First-principles data

We ran r2SCAN+rVV10 on anatase TiO2 with 4 P for Ti and 1 Ti vacancy in 16 formula units (lowest arrangement found, stress-free, space group P1) (remark: not checked against measurements) and found that its O contribution to the valence band maximum is 0.96, its Ti weight at the conduction band minimum (CBM) is 0.92 and its O weight at the conduction band minimum (CBM) is 0.08. We ran r2SCAN+rVV10 on perovskite-phase CaTiO3 with 2 erbium substituted for titanium and 1 oxygen vacancy for every 8 formula units (most stable arrangement identified, P1 cell fully relaxed at 0 GPa) (remark: not checked against measurements; 4f levels left out) and found that its O contribution to the valence band maximum is 0.93, its Ti weight at the conduction band minimum (CBM) is 0.85 and its O weight at the conduction band minimum (CBM) is 0.10. We ran r2SCAN+rVV10 on rock-salt CaO with 1 Sr for Ca in 16 formula units (stress-free, space group Im-3m) (remark: not checked against measurements) and found that its O contribution to the valence band maximum is 0.98, its Ca weight at the conduction band minimum (CBM) is 0.90 and its Sr weight at the conduction band minimum (CBM) is 0.08. When RP Ba3Hf2O7 ((001) thin film under -2% biaxial strain, SG Ccce) is calculated with r2SCAN+rVV10 (remark: not checked against measurements; its symmetry isn't settled), the O contribution to the valence band maximum is 0.98, the Ba weight at the conduction band minimum (CBM) is 0.87 and the O weight at the conduction band minimum (CBM) is 0.13.